First-principles data

## NiSc₂Zn₃ in #166
PET-OMat-S (machine-learned potential) results
volume: 16 Å³ per atom

## TiIr2Al in I4/mmm
HSE06 results
elastic Debye temperature: 445.4 K

## GaIn₂Pd₃Rh₃Zn₃ in #35
GGA-PBEsol results
volume: 15 Å³ per atom

## LiScPd2 in P4/mmm
LDA results
density of states within about 0.4 eV of the Fermi level: 0.318 states/eV per atom

## AlCo₄Ga₂Ge in #47
r²SCAN results
mean distance to the nearest neighbour: 2.436 Å
lattice constant a: 2.867 Å
lattice constant b: 4.023 Å
lattice constant c: 8.063 Å
mean distance from Ga to its 14 nearest neighbours: 2.637 Å

## As₄GaIn₄Sb in #119, biaxial ε_∥ = -0.75%, (001) plane
GGA-PBEsol results
remark: without LO-TO splitting
highest zone-center phonon: 237 cm⁻¹

## Lu₂O₆TiZn in #148
HSE06 results
elastic constant C13: 59.89 GPa
elastic constant C33: 180.4 GPa
elastic constant C44: 57.37 GPa
Poisson's ratio (Hill average): 0.293
longitudinal speed of sound in a polycrystal: 5.268 km/s
transverse speed of sound in a polycrystal: 2.850 km/s

## YPd2Sn in Fm-3m, at 10 GPa
HSE06 results
lowest optical phonon at the zone centre (negative if imaginary): 81.30 cm⁻¹